According to ωB97M-V//r²SCAN+rVV10, MgCp2 adsorbed on bare amorphous InGaZnO4 (coverage 0.86 per nm², reacted: split into MgC5H5 (on O and Zn) and C5H5 (on In), 5 Mg-C bonds opened) (remark: not checked against measurements; one small patch, and a learned potential made the glass; other products may be lower) has a reactive adsorption energy E_ads vs. gas-phase adsorbate (more negative = stronger binding) of -3.20 eV.
According to RPBE-D3//r²SCAN+rVV10, TaCl₅/Si(100)-p(2×2), clean surface with buckled dimers (coverage 0.85 per nm², reacted: split into TaCl4 (on Si) and Cl (on Si), 1 Ta-Cl bond opened) (remark: the same calculation in r2SCAN+rVV10 missed its lab check; other products may be lower) has a reactive adsorption energy E_ads vs. gas-phase adsorbate (more negative = stronger binding) of -2.11 eV.
At the r²SCAN+rVV10 level, Sn(NMe2)4 adsorbed on bare Cu(111) (coverage 0.67 per nm², reacted: split into SnC6H18N3 (on Cu) and C2H6N (on Cu), 1 Sn-N bond opened) (remark: this method missed its lab check; other products may be lower) shows a reactive adsorption energy E_ads vs. gas-phase adsorbate (more negative = stronger binding) of -3.11 eV.
According to vdW-DF2, MoF₆ adsorbed on the clean Ru(0001) surface (coverage 0.99 per nm², reacted: split into MoF5 (on Ru) and F (on Ru), 1 Mo-F bond opened) (remark: the same calculation in r2SCAN+rVV10 missed its lab check; other products may be lower) has a reactive adsorption energy E_ads vs. gas-phase adsorbate (more negative = stronger binding) of -1.79 eV.
At the RPBE-D3//r²SCAN+rVV10 level, BCl₃ on wurtzite ZnO(0001) hydroxylated with 5.6 bridging OH per square nanometre (coverage 0.92 per nm², reacted: split into BCl (on O) and 2 × Cl (on Zn), 2 B-Cl bonds opened) (remark: not checked against measurements; the slab has an unscreened polarization field; other products may be lower) shows a reactive adsorption energy E_ads vs. gas-phase adsorbate (more negative = stronger binding) of -4.84 eV.
At the HSE06-D3//r²SCAN+rVV10 level, SiCl₄ adsorbed on the clean α-Al₂O₃(0001) surface (coverage 0.73 per nm², reacted: split into SiCl3 (on Al and O) and Cl (on Al), 1 Si-Cl bond opened) (remark: not checked against measurements; other products may be lower) shows a reactive adsorption energy E_ads vs. gas-phase adsorbate (more negative = stronger binding) of -2.48 eV.
At the vdW-DF2 level, trisilylamine adsorbed on bare Mo(110) (coverage 0.89 per nm², reacted: split into Si3NH7 (on Mo) and 2 × H (on Mo), 2 Si-H bonds opened) (remark: the same calculation in r2SCAN+rVV10 missed its lab check; other products may be lower) shows a reactive adsorption energy E_ads vs. gas-phase adsorbate (more negative = stronger binding) of -3.02 eV.
According to RPBE-D3//r²SCAN+rVV10, PCl₃/Ge(100)-p(2×2), clean surface with buckled dimers (coverage 0.78 per nm², reacted: split into PCl2 (on Ge) and Cl (on Ge), 1 P-Cl bond opened) (remark: the same calculation in r2SCAN+rVV10 missed its lab check; other products may be lower) has a reactive adsorption energy E_ads vs. gas-phase adsorbate (more negative = stronger binding) of -2.03 eV.
According to r²SCAN+rVV10, PH3 adsorbed on Ir(111), with a quarter layer of O in fcc hollows (2×2) (coverage 0.98 per nm², reacted: split into PH (on Ir and O), OH (with O from the surface, unbound) and H (on Ir), 2 P-H bonds opened) (remark: not checked against measurements; other products may be lower) has a reactive adsorption energy E_ads vs. gas-phase adsorbate (more negative = stronger binding) of -3.59 eV.
At the vdW-DF2 level, SiH2 adsorbed on bare RuAl(110) (coverage 1.00 per nm², reacted: split into SiH (on Ru) and H (on Ru), 1 Si-H bond opened) (remark: the same calculation in r2SCAN+rVV10 missed its lab check; other products may be lower) shows a reactive adsorption energy E_ads vs. gas-phase adsorbate (more negative = stronger binding) of -3.42 eV.
According to rev-vdW-DF2//r²SCAN+rVV10, SiCl₄ on unpassivated In₀.₅Ga₀.₅As(110) (coverage 0.69 per nm², reacted: split into SiCl3 (on As) and Cl (on Ga), 1 Si-Cl bond opened) (remark: the same calculation in r2SCAN+rVV10 missed its lab check; the alloy is an ordered stand-in; other products may be lower) has a reactive adsorption energy E_ads vs. gas-phase adsorbate (more negative = stronger binding) of -1.18 eV.
According to r²SCAN+rVV10, TiN(111) with 1 ML O on the next N sites, H on 1/3 of the O, and adsorbed CF₂ (coverage 1.08 per nm², reacted: CHF2 (with H from the surface, on O)) (remark: not checked against measurements; an idealized termination; other products may be lower) has a reactive adsorption energy E_ads vs. gas-phase adsorbate (more negative = stronger binding) of -2.83 eV.
At the RPBE-D3//r²SCAN+rVV10 level, the β-Si₃N₄(0001) surface bearing 6.0 NH₂ and 6.0 NH per nm², with adsorbed HCHO (coverage 0.67 per nm², reacted: CH4NO (with NH2 from the surface, on Si)) (remark: not checked against measurements; other products may be lower) shows a reactive adsorption energy E_ads vs. gas-phase adsorbate (more negative = stronger binding) of -1.03 eV.
At the HSE06-D3//r²SCAN+rVV10 level, NF3 adsorbed on α-cristobalite SiO2(101) with 4.9 Si-CH3 per nm² (coverage 0.61 per nm², reacted: split into CH3NF2 (with CH3 from the surface, unbound) and F (on Si), 1 F-N bond opened) (remark: not checked against measurements; other products may be lower) shows a reactive adsorption energy E_ads vs. gas-phase adsorbate (more negative = stronger binding) of -3.39 eV.
At the RPBE level, HI adsorbed on the clean W(110) surface (coverage 0.88 per nm², reacted: split into I (on W) and H (on W), 1 I-H bond opened) (remark: the same calculation in r2SCAN+rVV10 missed its lab check; other products may be lower) shows a reactive adsorption energy E_ads vs. gas-phase adsorbate (more negative = stronger binding) of -2.65 eV.
According to r²SCAN+rVV10, AsH₃ adsorbed on a bare NiSi(010) slab, Pnma convention with the shortest lattice constant along b (coverage 0.89 per nm², reacted: split into AsH (on Ni and Si) and 2 × H (on Si), 2 As-H bonds opened) (remark: not checked against measurements; the thin slab distorts; the surface is metastable, as it has a lower form; other products may be lower) has a reactive adsorption energy E_ads vs. gas-phase adsorbate (more negative = stronger binding) of -2.83 eV.
According to RPBE-D3//r²SCAN+rVV10, Si(nPr)Cl3 adsorbed on hydroxylated monoclinic ZrO2(-111), with 4.5 bridging OH per nm² (coverage 0.75 per nm², reacted: split into SiC3H7Cl2 (on O and Zr) and Cl (on Zr), 1 Si-Cl bond opened) (remark: not checked against measurements; other products may be lower) has a reactive adsorption energy E_ads vs. gas-phase adsorbate (more negative = stronger binding) of -1.83 eV.
According to rev-vdW-DF2, Sn(NMe2)4 adsorbed on bare Rh(111) (coverage 1.01 per nm², reacted: split into SnC6H18N3 (on Rh) and C2H6N (on Rh), 1 Sn-N bond opened) (remark: the same calculation in r2SCAN+rVV10 missed its lab check; other products may be lower) has a reactive adsorption energy E_ads vs. gas-phase adsorbate (more negative = stronger binding) of -4.42 eV.
According to vdW-DF2, Al(CH3)2Cl/Ta(110) (clean surface) (coverage 0.81 per nm², reacted: split into AlC2H5 (on Ta), H (on Ta) and Cl (on Ta), 1 Al-Cl and 1 C-H bonds opened) (remark: the same calculation in r2SCAN+rVV10 missed its lab check; counts from the monomer, though the vapour can be largely dimers; other products may be lower) has a reactive adsorption energy E_ads vs. gas-phase adsorbate (more negative = stronger binding) of -2.18 eV.
According to rev-vdW-DF2//r²SCAN+rVV10, atomic N adsorbed on hydroxylated β-Ga2O3(010), with 5.8 terminal OH and 5.8 bridging OH per nm² (coverage 0.73 per nm², reacted: NOH (with OH from the surface, on Ga)) (remark: not checked against measurements; other products may be lower) has a reactive adsorption energy E_ads vs. gas-phase adsorbate (more negative = stronger binding) of -2.12 eV.
At the ωB97M-V//r²SCAN+rVV10 level, O2 adsorbed on 4H-SiC(0001), with one H on each top Si atom (coverage 1.02 per nm², reacted: split into 2 × OH (with H from the surface, on Si), 1 O-O bond opened) (remark: not checked against measurements; other products may be lower) shows a reactive adsorption energy E_ads vs. gas-phase adsorbate (more negative = stronger binding) of -7.33 eV.
According to rev-vdW-DF2, Si(nPr)Cl3 adsorbed on bare RuO2(110) (coverage 0.85 per nm², reacted: split into SiC3H7Cl2 (on O and Ru) and Cl (on Ru), 1 Si-Cl bond opened) (remark: the same calculation in r2SCAN+rVV10 missed its lab check; other products may be lower) has a reactive adsorption energy E_ads vs. gas-phase adsorbate (more negative = stronger binding) of -3.02 eV.
According to r²SCAN+rVV10, acetylacetone (enol) adsorbed on hydroxylated bixbyite In2O3(111), with 3.4 bridging OH per nm² (coverage 0.56 per nm², reacted: split into C5H7O2 (on In) and H (on O), 1 O-H bond opened) (remark: not checked against measurements; other products may be lower) has a reactive adsorption energy E_ads vs. gas-phase adsorbate (more negative = stronger binding) of -1.81 eV.
According to HSE06-D3//r²SCAN+rVV10, clean anatase TiO₂(101) with adsorbed SiI₄ (coverage 0.86 per nm², reacted: split into SiI3 (on O and Ti) and I (on Ti), 1 I-Si bond opened) (remark: not checked against measurements; other products may be lower) has a reactive adsorption energy E_ads vs. gas-phase adsorbate (more negative = stronger binding) of -2.36 eV.
According to ωB97M-V//r²SCAN+rVV10, adsorbed HBr on fluorinated monoclinic-phase HfO₂(001) with a bridging F density of 7.6 nm⁻² (coverage 0.95 per nm², reacted: split into Br (on Hf) and H (on O), 1 Br-H bond opened) (remark: not checked against measurements; one of several forms of this termination; the surface is metastable, as it has a lower form; other products may be lower) has a reactive adsorption energy E_ads vs. gas-phase adsorbate (more negative = stronger binding) of -1.49 eV.
At the r²SCAN+rVV10 level, O₂ on Co(0001)-(1×1)-H with H in fcc hollow sites (coverage 1.19 per nm², reacted: O2H (with H from the surface, on Co)) (remark: not checked against measurements; other products may be lower) shows a reactive adsorption energy E_ads vs. gas-phase adsorbate (more negative = stronger binding) of -1.18 eV.
At the RPBE-D3//r²SCAN+rVV10 level, NH3 adsorbed on zinc-blende ZnS(110), with one H2S for each top Zn, a third of them split into SH and H (coverage 0.82 per nm², reacted: NH4 (with H from the surface, unbound)) (remark: not checked against measurements; the surface is metastable, as it has a lower form; other products may be lower) shows a reactive adsorption energy E_ads vs. gas-phase adsorbate (more negative = stronger binding) of -0.77 eV.
According to RPBE-D3//r²SCAN+rVV10, AlMe3 adsorbed on fluorinated rutile SnO2(110), with 4.7 terminal F and 4.7 bridging F per nm² (coverage 0.78 per nm², reacted: its Al on 2 F, rearranged, and in the adsorbate 1 Al-C bond opened and 1 C-C bond formed) (remark: not checked against measurements; electrons probably enter the slab's conduction band, so it's sensitive to the cell and method; depends on the slab's thickness; counts from the monomer, though the vapour can be largely dimers) has a reactive adsorption energy E_ads vs. gas-phase adsorbate (more negative = stronger binding) of -4.05 eV.
At the vdW-DF2 level, H₂O/c-TaN(100), clean surface, distorted (coverage 0.65 per nm², reacted: split into OH (on Ta) and H (on N), 1 O-H bond opened) (remark: the same calculation in r2SCAN+rVV10 missed its lab check; the thin slab distorts; the surface is metastable, as it has a lower form; other products may be lower) shows a reactive adsorption energy E_ads vs. gas-phase adsorbate (more negative = stronger binding) of -3.76 eV.
According to RPBE-D3//r²SCAN+rVV10, NH3 adsorbed on GaAs(110), with one OH on each top Ga and one H on each top As (coverage 0.74 per nm², reacted: NH4 (with H from the surface, unbound)) (remark: not checked against measurements; the surface is metastable, as it has a lower form; other products may be lower) has a reactive adsorption energy E_ads vs. gas-phase adsorbate (more negative = stronger binding) of -1.15 eV.
According to RPBE-D3//r²SCAN+rVV10, MoCl₅ on unpassivated Cu₂O(111) (coverage 0.81 per nm², reacted: split into MoOCl3 (with O from the surface, on Cu and O) and 2 × Cl (on Cu), 2 Mo-Cl bonds opened) (remark: not checked against measurements; the surface is metastable, as it has a lower form; other products may be lower) has a reactive adsorption energy E_ads vs. gas-phase adsorbate (more negative = stronger binding) of -5.39 eV.
At the RPBE-D3//r²SCAN+rVV10 level, AlMe3 adsorbed on fluorinated rutile GeO2(110), with 5.6 terminal F and 5.6 bridging F per nm² (coverage 0.93 per nm², reacted: split into AlCH3 (on F and O) and C2H6 (unbound), 2 Al-C bonds opened and 1 C-C bond formed) (remark: not checked against measurements; electrons probably enter the slab's conduction band, so it's sensitive to the cell and method; depends on the slab's thickness; counts from the monomer, though the vapour can be largely dimers) shows a reactive adsorption energy E_ads vs. gas-phase adsorbate (more negative = stronger binding) of -2.72 eV.